According to PET-OMat-S (machine-learned potential), tetragonal PdPt2Co (P4/mmm, No. 123) (remark: without LO-TO splitting) has a highest Γ-point phonon frequency of 234 cm-1.

At the vdW-DF3-opt1 level, tetragonal Mg4CsPAs2 (P4/mmm, No. 123) (-1% biaxial strain in the (100) plane) (remark: without LO-TO splitting) shows a highest Γ-point phonon frequency of 321 cm-1.

According to HSE06+D3, orthorhombic fluorine (F) (Cmce, No. 64) (at 1 GPa) (remark: without LO-TO splitting) has a highest Γ-point phonon frequency of 1096 cm-1.

At the r2SCAN+D3(BJ) level, tetragonal xenon difluoride (XeF2) (I4/mmm, No. 139) (at 2 GPa) (remark: without LO-TO splitting) shows a highest Γ-point phonon frequency of 495 cm-1.

At the HSE level, tetragonal NiAu5 (P4/mmm, No. 123) (remark: without LO-TO splitting) shows a highest Γ-point phonon frequency of 211 cm-1.

According to MACE-MPA-0 (machine-learned potential), rhombohedral V3C2 (R-3c, No. 167) (remark: without LO-TO splitting) has a highest Γ-point phonon frequency of 615 cm-1.

According to r²SCAN, rhombohedral ordered SnSi1.5Ge0.5C2 (R3m, No. 160) (at 3 GPa) (remark: without LO-TO splitting) has a highest Γ-point phonon frequency of 829 cm-1.

According to r²SCAN, Pd2In3 (P-3m1) (+1.2% uniaxial strain along [0001]) (remark: doubtful: the k-mesh, or the interpolation on it, may be too coarse; without LO-TO splitting) has a highest Γ-point phonon frequency of 172 cm-1.